Simulation summary

Ba₅O₄(OH)₂ (P-3m1)
functional: HSE06+D3
atomic volume: 18.4 Å³ per atom